DFT-LDA predicts that a (110) surface slab of Sc-Pt-Ag-Zn compound ScPtAgZn (about 9 Å thick) (remark: doubtful) has a density of states within about 0.2 eV of the Fermi level of 0.485 states/eV per atom. r2SCAN meta-GGA gives the (100) face of Ba-Pd-Al compound BaPd2Al in Pmmn, No. 59 (4.3 Å film) a density of states within about 0.2 eV of the Fermi level of 0.234 states/eV per atom.